Formula	Case	Functional	Remark	Result
Ge dangling bond back-bonded to three Ge atoms near the GeO2/Ge(001) interface	0.9 Å into the Ge from interface 1, total charge 0, reaction: Ge-H + H2O → Ge-OH + H2	HSE	one path at one site in one model; the products have a lower arrangement; not checked against measurements	final-state energy relative to the isolated neutral passivated site and gas-phase H2O 1.09 eV
β-Si3N4(0001) with 6.0 NH2 and 6.0 NH per nm²	band of the Mo-N stretch of N bonded to Mo and Si (mixed with the twist of NH2 bonded to two Si; one mode per cell) at the reacting site after the step N-H* + MoCl5 → N-MoCl4* + HCl, 1.5 nm² cell	rev-vdW-DF2	the product may have lower forms	mean length of the bonds involved in the stretch 1.737 angstrom
silicon (001)-2x1 passivated with hydrogen except at the sites involved	reaction SnH3* + H* → SnH2* + H2(g) (elimination from an adsorbed fragment; the group's H leaves with the other site's H) at the two atoms of one dimer (Ge-SnH3 and Ge-H), 2.36 nm² cell	HSE06-D3(BJ)//r2SCAN+rVV10 with a ωB97M-V cluster correction	not checked against measurements	reaction barrier 1.90 eV
amorphous GaZnO_x (Ga/Zn = 1/5)	Ga atom (bonded to 4 O; 3.25 Å from the defect) at interstitial H (charge -1; as a hydroxyl; nearest metals Zn at 2.4 Å, Zn at 2.4 Å, Zn at 2.4 Å, Ga at 2.9 Å and Zn at 2.9 Å)	LAK on r2SCAN geometries	such values missed their lab check; a learned potential made the glass; metals trap two of the electrons, and in HSE06 such forms are almost never as stable as charge +1	⁷¹Ga QCC (C_Q) 10.7 MHz
CH3C* on Mo(110)	1.12 nm² cell	RPBE//rev-vdW-DF2	a forced packing, past saturation	E_form per adsorbate (mean, 11.6 nm⁻², reference states CH4(g), H2(g)) 2.85 eV
clean Pt(111) surface	reaction Hf(NEtMe)4 → Hf(NEtMe)3* + NEtMe* (Hf(NEtMe)4 = tetrakis(ethylmethylamido)hafnium), 1.07 nm² cell	RPBE//r2SCAN+rVV10	r2SCAN+rVV10 missed its lab check on barriers; crowded by its periodic images; its electronic state is in doubt; the saddle may be that of another motion	energy barrier with respect to the adsorbed state 0.49 eV; apparent barrier (transition state vs. separated reactants) 0.85 eV
InGaZnO4 in the amorphous phase	In atom (neighbours O at 2.08, 2.12, 2.18, 2.19 and 2.24 Å; nearest metal Zn at 3.24 Å; 4.14 Å from the defect) at an O vacancy (charge +1; the missing O was bonded to 2 In, 1 Ga and 1 Zn; nearest metals In at 1.8 Å, In at 2.1 Å, Ga at 2.1 Å, Zn at 2.7 Å and In at 3.1 Å)	r²SCAN	a learned potential made the glass	s-orbital spin population in the atom's PAW sphere 0.003 electrons; p-orbital spin population in the atom's PAW sphere 0.000 electrons; nd↑ − nd↓ in the atom's PAW sphere 0.000 electrons
OH-terminated amorphous Al2O3 (7.2 OH nm⁻²)	surface Al atom (bonded to 4 O, and to N of the adsorbate; 1.5 Å below the adsorbate-free surface's top heavy atom) beside intact adsorbed NH, coverage 0.90 per nm²	PBEsol ΔSCF on r2SCAN+rVV10 geometries	one small patch, and a learned potential made the glass; the surface is metastable, as it has a lower form; its calibration, in a metal, may not carry over; at best metastable, as a reacted form is lower; a bond of the surface opens	BE(Al 2p3/2) relative to E_vac of the surface prior to adsorption (single-line experimental calibration) 79.65 eV